Simulation summary

amorphous InGaZnO4, O atom (bonded to 2 In, 1 Ga and 1 Zn; 3.34 Å from the defect) at an O vacancy holding one H (charge +1; as H on metal; the missing O was bonded to 1 In, 1 Ga and 1 Zn; nearest metals Ga at 2.0 Å, In at 2.3 Å, Zn at 2.5 Å, Ga at 2.8 Å and Ga at 3.2 Å) / HSE06 on r²SCAN geometries (remark: such values missed their lab check; a learned potential made the glass) / nuclear quadrupole coupling constant C_Q of ¹⁷O: -2.13 MHz
substrate-free film of 3 cation layers cut parallel to (10-10) from a wurtzite-type AlN crystal (P63mc), bare / r²SCAN on r²SCAN+rVV10 geometries (remark: not checked against measurements; it may have no barrier to the lower form; only metastable) / specific surface energy (mean of both faces): 2.4 J/m^2 / energy relative to bulk wurtzite (P63mc): 777.2 meV per cation / magnitude of the vacuum potential step across the slab: 0.01 eV
CH₃C(C)OH(a) → CH₂C(C)OH(a) + H(a) on the Ir(211) facet / rev-vdW-DF2 / transition-state C–H bond length for the bond being broken: 1.41 Å / magnitude of the TS imaginary frequency with the slab atoms held fixed: 702 1/cm / net Bader charge of the adsorbate at the transition state: -0.28 e / ΔE_ZPE‡ for the forward reaction: -0.15 eV
Ru(0001) (clean) vs. a-SiO₂ (4.1 OH nm⁻²), initial uptake of bis(cyclopentadienyl)ruthenium after the inhibitor (dimethylamino)trimethylsilane (100 Pa; a layer with a one-molecule gap in each cell wherever it stays), precursor at 10 Pa / transition-state theory on optB88-vdW//r²SCAN+rVV10 (no better than guessing on published processes) (remark: r2SCAN+rVV10 missed its lab check on sticking probabilities; first steps on ideal surfaces, not a film's selectivity; one patch of a glass that a learned potential made; the slab has a lower form; this approach missed its lab check on selectivity; uptake on Ru(0001) may be too high; uptake on SiO2 may be too high) / lg of the substrate-to-substrate uptake rate ratio, Ru(0001) divided by SiO₂, T = 150 °C: 20.9 / lg of the substrate-to-substrate uptake rate ratio, Ru(0001) divided by SiO₂, T = 250 °C: 17.5
anatase TiO₂, Na at an interstitial site / hybrid DFT (HSE06) / shortest Na–O separation, defect charge +1: 2.07 Å
wurtzite GaN alloyed with Er at 50% of the cation sites, stress-free, one quasi-random Ga24Er24N48 cell / r²SCAN+rVV10 (remark: not checked against measurements) / open-circuit longitudinal sound velocity along the c axis: 5.18 km s⁻¹
AlH(CH₃)₂Cl* + RhCl₂* → Al(CH₃)₂Cl* + RhHCl₂* on RhAl(110) (Al/Rh termination) / RPBE//rev-vdW-DF2 (remark: a bond is so stretched that an adsorbate may be little more than its pieces; close to its periodic image, so may depend on the cell's size; only an estimate, as no saddle converged; further bonds break past the saddle) / activation energy relative to the separately adsorbed reactants: 0.97 eV
isolated Zn⁰–Se⁰ atom pair, lowest electronic state found, head-on collision, by centre-of-mass energy / scalar-relativistic PBE0 (remark: not checked against measurements) / apsis of the collision at 1000 eV: 0.581 Å / apsis of the collision at 3000 eV: 0.4044 Å
clean Mo(110), Cl atom (bonded to Al) of intact adsorbed AlCl3, coverage 0.89 per nm² / r²SCAN on r²SCAN+rVV10 geometries (remark: at best metastable, as a reacted form is lower) / Bader charge on Cl in the ground state: -0.81 e
Al2Ca [Fd-3m], Al vacancy / DFT (r2SCAN) / relaxation volume in a 96-site supercell: -0.4 Å3
gas-phase electron-impact dissociative ionization e + SbH₂F → SbH₂⁺ + F + 2e / CCSD(T)//ωB97X-D3(BJ) (remark: not checked against measurements) / Eth (thermochemical, 0 K): 12.96 eV
gas-phase oxidative addition CoCp(CO) + HI → CoHCpI(CO) / ωB97X-D3(BJ) / triplet-path activation entropy from the free reactants (298 K, 1 bar): -135.4 J/(mol K) / zero-point energy contribution to the activation enthalpy relative to the separated reactants on the triplet pathway: 1.7 kJ/mol
Si–N bond cleavage by F⁻ in the silicon nitride cluster model Si(NH₂)₂F-NH₂ in aqueous solution, 3 further explicit waters, etchant at 1 mol/L, associative path / ωB97M-V/SMD//B3LYP-D4 (remark: this method missed its lab check) / Eel(TS3, Si–F forming) − Eel(separated reactants): -16.0 kJ/mol / relative electronic energy of intermediate 4 (adduct, separated reactants = 0): -56.6 kJ/mol / TS4 electronic energy relative to infinitely separated reactants (Si-N bond scission): -37.4 kJ/mol / Eel(product complex) − Eel(separated reactants): -104.9 kJ/mol
the gas-phase dissociative ionization e⁻ + TiH2F → TiHF⁺ + H + 2 e⁻ / CCSD(T)//ωB97X-D3(BJ) (remark: not checked against measurements) / Eth (thermochemical, 0 K): 10.41 eV
MgO, As at an interstitial site, charge +3, no free-carrier scattering / PBEsol (partly with r²SCAN force constants) + T-matrix and Boltzmann transport (remark: the same calculation in r2SCAN missed its lab check on dopants that give free carriers; the defect's scattering is probably a little low) / critical defect concentration for a 10% drop in κL at room temperature: 9.4e+18 cm⁻³ / critical defect concentration for a 50% drop in κL at room temperature: 1.2e+20 cm⁻³
reaction Ru(CH2CHCHCH2)(PhEt)* → Ru(CH2CHCHCH2)* + PhEt* on Ru(0001) precovered with 0.6 PhEt per nm², 1.59 nm² cell, PhEt: ethylbenzene / harmonic transition-state theory on optB88-vdW//rev-vdW-DF2 (remark: the same calculation in rev-vdW-DF2 missed its lab check on clean surfaces' barriers; may be too fast, as any rise to the separated fragments isn't counted) / log10(kf/s⁻¹) at 200 °C: 12.0 / log10(kf/s⁻¹) at 300 °C: 12.2 / log10(kf/s⁻¹) at 400 °C: 12.4 / log10 of the unblocked reaction probability per gas-surface encounter at 300 °C (no blocking by the layer): 0.0
slab model of the monoclinic HfO₂ (011) surface (P21/c, free-standing, 8 cation layers), with 2 × (O replaced by 2 F) on each face per 37 Å² cell / r²SCAN+rVV10 (remark: not checked against measurements) / average bond length in cation layer 1 from the surface (averaged over both surfaces): 2.053 Å / average bond length in cation layer 2 from the surface (averaged over both surfaces): 2.112 Å / average bond length in cation layer 3 from the surface (averaged over both surfaces): 2.121 Å / average bond length in cation layer 4 from the surface (averaged over both surfaces): 2.123 Å
clean GaAs(001)-c(4×4)α surface, reaction SiH4(g) → SiH3* + H* (dissociative adsorption; SiH3 goes to the As atom and H to the Ga atom) at the two atoms of one dimer (bare Ga and bare As), the dimer is the middle one of its block, 1.28 nm² cell / rev-vdW-DF2//r²SCAN+rVV10 (remark: r2SCAN+rVV10 missed its lab check on barriers) / surface reaction barrier from the adsorbed reactant, E_act: 1.09 eV / saddle-point energy relative to the separated reactants: 0.82 eV / reverse barrier: 1.16 eV / overall kinetic barrier (largest cumulative energy climb between any state and a later one): 1.09 eV
splitting of adsorbed TiBr₂ into adsorbed TiBr and one bromine adatom on the silicon-terminated (210) face of TiSi (axis lengths b < c < a) / harmonic transition-state theory on RPBE//rev-vdW-DF2 (remark: the saddle has no imaginary mode on a rigid slab) / log10(kf/s⁻¹) at 200 °C: 2.8 / log10(kf/s⁻¹) at 300 °C: 4.6 / log10(kf/s⁻¹) at 400 °C: 5.8 / log10(k_rev/s⁻¹) at 300 °C, per site at unit coverages: 12.5
loss of one H atom from adsorbed CH₂OH to the N/Ti-terminated TiN(100) surface, leaving HCHO* and H* / optB88-vdW//rev-vdW-DF2 (remark: not checked against measurements) / reaction energy with each species adsorbed separately: -0.01 eV
ligand-exchange intermediate for AlCl₃(g) + AlH(CH₃)₂(g) → AlHCl₂(g) + Al(CH₃)₂Cl(g), singlet, with both the old and the new bonds / r²SCAN-D4//ωB97X-D3(BJ) (remark: not checked against measurements) / ΔH(298 K) relative to separated reactants: -153.3 kJ/mol
single Mn atom on freestanding 1H-WS₂ monolayer with an S divacancy formed by removing the top and bottom S atoms of one column / RPBE on r²SCAN+rVV10 geometries (remark: not checked against measurements; assumes that the spin changes freely) / barrier to cross the sheet from its landing position: 3.91 eV
wurtzite GaN with Zn on 12.5% of the cation sites and compensating vacancies on 4.17% of the N sites, stress-free, one quasi-random Ga42Zn6N46 cell, lowest unconstrained path found for polarization reversal in 48 formula units / HSE06 on r²SCAN+rVV10 geometries (remark: not checked against measurements) / energy barrier for polarization reversal: 94.5 meV per formula unit
wurtzite Al₀.₇₅Sc₀.₂₅N alloyed with Y at 4.17% of the cation sites, stress-free, one quasi-random Al34Sc12Y2N48 cell / r²SCAN+rVV10 / ECN(N): 3.7 / mean bond length around N: 1.938 Å
α-quartz SiO₂, Ag at an interstitial site, charge 0, spin 1/2, about C2 symmetry, nucleus: O with 2 Si at 1.61 to 1.71 Å, 2.58 Å from the atom with the most spin, mean of 2 alike / DD-PBE0 on HSE06 geometries (remark: this charge is never the stable one) / ¹⁷O isotropic hyperfine coupling constant: -131 MHz / anisotropic ¹⁷O hyperfine coupling constant b (A∥ = a + 2b): -22.7 MHz / oxygen-17 quadrupole coupling constant (QCC): -5.08 MHz / Voronoi spin population of the atom: 0.146 electrons
surface-hydroxylated m-ZrO₂(-111) (4.5 OH_br/nm²), surface O atom (bonded to H and Zr, and to Si of the adsorbate; 0.9 Å above the adsorbate-free surface's top heavy atom) beside reacted SiHCl3 (split into Cl2HSi (on O and Zr) and Cl (on Zr)), coverage 0.75 per nm² / r²SCAN+rVV10 (remark: other products may be lower) / bond length d(O-H): 0.96 Å / bond length d(O-Zr): 2.27 Å / oxygen–silicon bond distance to the adsorbate: 1.75 Å
a-In–Ga–Zn–O with cation ratio In:Ga:Zn = 1:3:2, Ga atom (neighbours O at 1.78, 1.82, 1.86 and 1.88 Å; nearest metal Ga at 3.07 Å; 2.3 Å from the defect) at interstitial H (charge +1; as a hydroxyl; nearest metals Ga at 2.3 Å, Zn at 2.4 Å, Zn at 2.7 Å, Zn at 2.7 Å and Ga at 3.2 Å) / DFT (r2SCAN) (remark: not checked against measurements; a learned potential made the glass; without the cell's charged background, about 0.2 eV higher per unit of positive charge; with the core hole its sign may differ) / initial-state Ga 1s binding energy relative to the average for gallium in the defect-free film: 0.28 eV / defect-induced initial-state shift in the Ga 1s binding energy of the same atom: 0.68 eV
AlH(CH₃)₂Br(a) → AlH(CH₃)Br(a) + CH₃(a) at the Al-terminated Al₃Ti(110) surface / harmonic transition-state theory on rev-vdW-DF2 (remark: this method missed its lab check on barriers; the saddle is mainly another motion than the bond's breaking) / log10(kf/s⁻¹) at 200 °C: 10.2 / log10(kf/s⁻¹) at 300 °C: 10.6 / log10(kf/s⁻¹) at 400 °C: 10.9 / log10(k_rev/s⁻¹) at 300 °C, per site at unit coverages: 8.8
zinc-blende GeSi [F-43m], K on Si's site / r²SCAN with HSE06 band edges (remark: not converged with the cell's size) / (+1/0) defect level above the top of the valence band: 0.40 eV / (+1/0) defect level below the bottom of the conduction band: 0.69 eV / (0/-1) defect level above the top of the valence band: 0.76 eV / (0/-1) defect level below the bottom of the conduction band: 0.34 eV
Pd [Fm-3m], H at an interstitial site, another low site, H next to 6 Pd, 1.96 Å from the nearest ideal Pd site / DFT (r2SCAN) (remark: not checked against measurements; run without spin, though r2SCAN would give the crystal moments) / E − E_ref (no ZPE, ref. = most stable site in r2SCAN, with H adjacent to 4 Pd): 0.01 eV
bare Co(0001), ordered monolayer of the alkyne C6H10 (R-C≡CH → RCC* + ½ H2, R = butyl), 3.81 molecules per nm², 1 per cell / optB88-vdW on rev-vdW-DF2 geometries (remark: this kind of calculation missed its lab check; such changes were mostly too negative; noisy by about 0.05 eV) / work function change upon coating: -1.12 eV
NiPdAs [P-62m], r2SCAN structure / DFT (r2SCAN) / ⟨vF⟩: 4.17 ×10⁵ m/s